DFT results

| crystal | space group | case | theory | remark | result |
|---|---|---|---|---|---|
| MnFePt | P3m1 | - | GGA-PBE | not the ground state | formation energy -0.06 eV/atom |
| Ga3As3H2 | - | two-dimensional (2D) nanosheet | GGA-PBEsol | - | theoretical smallest direct gap 0.733 eV |
| ordered Si0.5Ge2.5N4 | Pm | +1.5% biaxial strain parallel to (010) | PET-OMat-S (machine-learned potential) | - | volume 12.6 Å³/atom |
| La2ScAlO6 | R-3 | -1% biaxial strain parallel to (0001) | GGA-PBEsol | - | strain normal to the (0001) plane 0.721 % |